Formula	Space group	System	Method	Result
TiSiC2	P3m1	-	HSE06	computed largest eigenvalue gap in the neighborhood of the Fermi level 1.917 eV; computed energy gap between occupied and unoccupied states 1.917 eV
B3Sb2As (100)	Imm2	3.6 Å thick film	SCAN	ionisation energy 5.25 eV